Simulation summary

[r2SCAN meta-GGA] Au (Fm-3m), unsupported Ø 1.32 nm nanowire with [100] axial orientation, made, 32-atom repeat unit (remark: not checked against measurements): energy per atom relative to the bulk crystal at 0 K = 0.381 eV/atom, excess energy per unit nominal surface area at 0 K = 1.14 J/m^2
[GGA-PBEsol] Pt (Fm-3m), unsupported Ø 0.98 nm nanowire with [110] axial orientation, made, 14-atom repeat unit (remark: not checked against measurements): energy per atom relative to the bulk crystal at 0 K = 0.822 eV/atom, excess energy per unit nominal surface area at 0 K = 2.15 J/m^2
[r2SCAN meta-GGA] NiSi (Pnma), unsupported Ø 1.28 nm nanowire with [010] axial orientation, made, 36 atoms per unit cell, composition Ni18Si18 (remark: not checked against measurements): energy per atom relative to the bulk crystal at 0 K = 0.513 eV/atom, excess energy per unit nominal surface area at 0 K = 2.21 J/m^2
[PBEsol on rescaled r2SCAN geometries] NbAs (I4_1md), substrate-free layer, 0.69 nm thick, parallel to the (100) plane, 4 monolayers (remark: not checked against measurements): energy per atom relative to the bulk crystal at 0 K = 0.770 eV/atom, excess energy per unit nominal surface area at 0 K = 2.45 J/m^2
[RPBE on rescaled r2SCAN geometries] TiAl (P4/mmm), unsupported Ø 0.47 nm nanowire with [110] axial orientation, made, indices of the four-atom cell, 3 atoms per repeat, as Al2Ti (remark: not checked against measurements; the relaxation wasn't fully converged): E − E_bulk per atom (0 K, μ of excess atoms set to that of metallic Al) = 1.449 eV/atom, surface energy per nominal area at 0 K (excess atoms referenced to Al metal) = 1.65 J/m^2
[r2SCAN meta-GGA] ZrN (Fm-3m), substrate-free layer, 0.49 nm thick, parallel to the (110) plane, 3 monolayers (remark: not checked against measurements; magnetic here, unlike the bulk, perhaps spuriously): energy per atom relative to the bulk crystal at 0 K = 0.880 eV/atom, excess energy per unit nominal surface area at 0 K = 2.85 J/m^2
[RPBE on rescaled r2SCAN geometries] RhAl (Pm-3m), substrate-free layer, 0.77 nm thick, parallel to the (111) plane, atomic layers: 9, termination: Al on both faces (remark: not checked against measurements): E − E_bulk per atom (0 K, μ of excess atoms set to that of metallic Al) = 0.295 eV/atom, surface energy per nominal area at 0 K (excess atoms referenced to Al metal) = 1.35 J/m^2
[r2SCAN meta-GGA] TiN (Fm-3m), free-standing 0.94 nm diameter [111] nanowire, 54 atoms per repeat, as Ti27N27 (remark: not checked against measurements; magnetic here, unlike the bulk, perhaps spuriously): energy per atom relative to the bulk crystal at 0 K = 0.769 eV/atom, excess energy per unit nominal surface area at 0 K = 3.06 J/m^2
[r2SCAN meta-GGA] Al (Fm-3m), substrate-free layer, 3.91 nm thick, parallel to the (111) plane, 17 monolayers (remark: not checked against measurements): energy per atom relative to the bulk crystal at 0 K = 0.047 eV/atom, excess energy per unit nominal surface area at 0 K = 0.93 J/m^2
[PBEsol on rescaled r2SCAN geometries] MoSi2 (I4/mmm), substrate-free layer, 3.13 nm thick, parallel to the (001) plane, 24 atomic planes, both surfaces ending in Si 1.29 Å above the adjacent Mo plane as cut (remark: not checked against measurements): energy per atom relative to the bulk crystal at 0 K = 0.140 eV/atom, excess energy per unit nominal surface area at 0 K = 2.64 J/m^2
[RPBE on rescaled r2SCAN geometries] Al3Sc (Pm-3m), substrate-free layer, 3.06 nm thick, parallel to the (100) plane, atomic layers: 15, termination: Al on both faces (remark: not checked against measurements): E − E_bulk per atom (0 K, μ of excess atoms set to that of metallic Al) = 0.078 eV/atom, surface energy per nominal area at 0 K (excess atoms referenced to Al metal) = 1.09 J/m^2
[r2SCAN meta-GGA] PtAl (P2_13), unsupported Ø 1.09 nm nanowire with [111] axial orientation, made, 54 atoms per unit cell, composition Al27Pt27 (remark: not checked against measurements; partly reconstructed from the ideal cut): energy per atom relative to the bulk crystal at 0 K = 0.699 eV/atom, excess energy per unit nominal surface area at 0 K = 2.10 J/m^2
[RPBE on rescaled r2SCAN geometries] Rh (Fm-3m), unsupported Ø 0.64 nm nanowire with [100] axial orientation, made, 9-atom repeat unit (remark: not checked against measurements): energy per atom relative to the bulk crystal at 0 K = 1.279 eV/atom, excess energy per unit nominal surface area at 0 K = 2.34 J/m^2
[r2SCAN meta-GGA] Cu (Fm-3m), unsupported Ø 1.57 nm nanowire with [110] axial orientation, made, 43-atom repeat unit (remark: not checked against measurements): energy per atom relative to the bulk crystal at 0 K = 0.315 eV/atom, excess energy per unit nominal surface area at 0 K = 1.74 J/m^2
[r2SCAN meta-GGA] RhSi (Pnma), substrate-free layer, 0.64 nm thick, parallel to the (001) plane, 8 atomic planes, both surfaces ending in Si 0.93 Å above the adjacent Rh plane as cut (remark: not checked against measurements): energy per atom relative to the bulk crystal at 0 K = 0.598 eV/atom, excess energy per unit nominal surface area at 0 K = 2.23 J/m^2
[r2SCAN meta-GGA] Ag (Fm-3m), unsupported Ø 0.56 nm nanowire with [111] axial orientation, made, 10-atom repeat unit (remark: not checked against measurements; partly reconstructed from the ideal cut): energy per atom relative to the bulk crystal at 0 K = 0.865 eV/atom, excess energy per unit nominal surface area at 0 K = 1.12 J/m^2
[PBEsol on rescaled r2SCAN geometries] Ir (Fm-3m), substrate-free layer, 0.68 nm thick, parallel to the (110) plane, 5 monolayers (remark: not checked against measurements): energy per atom relative to the bulk crystal at 0 K = 0.864 eV/atom, excess energy per unit nominal surface area at 0 K = 3.33 J/m^2
[PBEsol on rescaled r2SCAN geometries] CuAl2 (I4/mcm), substrate-free layer, 1.84 nm thick, parallel to the (110) plane, 17 atomic planes, both surfaces truncated at the Al plane 1.35 Å above the next Al plane (remark: not checked against measurements): E − E_bulk per atom (0 K, μ of excess atoms set to that of metallic Al) = 0.117 eV/atom, surface energy per nominal area at 0 K (excess atoms referenced to Al metal) = 1.20 J/m^2
[RPBE on rescaled r2SCAN geometries] Nb (Im-3m), free-standing 1.34 nm diameter [110] nanowire, 36 atoms per repeat (remark: not checked against measurements): energy per atom relative to the bulk crystal at 0 K = 0.740 eV/atom, excess energy per unit nominal surface area at 0 K = 2.14 J/m^2
[PBEsol on rescaled r2SCAN geometries] NbSi2 (P6_222), substrate-free layer, 0.88 nm thick, parallel to the (0001) plane, 4 monolayers (remark: not checked against measurements): energy per atom relative to the bulk crystal at 0 K = 0.513 eV/atom, excess energy per unit nominal surface area at 0 K = 2.48 J/m^2
[r2SCAN meta-GGA] W (Im-3m), substrate-free layer, 0.9 nm thick, parallel to the (110) plane, 4 monolayers (remark: not checked against measurements): energy per atom relative to the bulk crystal at 0 K = 0.783 eV/atom, excess energy per unit nominal surface area at 0 K = 3.53 J/m^2
[RPBE on rescaled r2SCAN geometries] CoSi2 (Fm-3m), substrate-free layer, 0.51 nm thick, parallel to the (111) plane, 5 atomic planes, both surfaces truncated at the Si plane 1.53 Å above the next Si plane (remark: not checked against measurements): energy ΔE above the bulk crystal at T = 0 K with diamond-phase Si as the reservoir for atoms in excess of stoichiometry = 0.503 eV/atom, surface energy per nominal area at 0 K (excess atoms referenced to diamond-cubic Si) = 1.60 J/m^2
[r2SCAN meta-GGA] Ru (P6_3/mmc), substrate-free layer, 1.49 nm thick, parallel to the (0001) plane, 7 monolayers (remark: not checked against measurements): energy per atom relative to the bulk crystal at 0 K = 0.319 eV/atom, excess energy per unit nominal surface area at 0 K = 2.82 J/m^2
[RPBE on rescaled r2SCAN geometries] CoSi (P2_13), substrate-free layer, 0.62 nm thick, parallel to the (110) plane, 12-atomic-layer slab, Si-terminated on both sides, each cut 0.58 Å above the next Co/Si layer (remark: not checked against measurements): energy per atom relative to the bulk crystal at 0 K = 0.395 eV/atom, excess energy per unit nominal surface area at 0 K = 1.80 J/m^2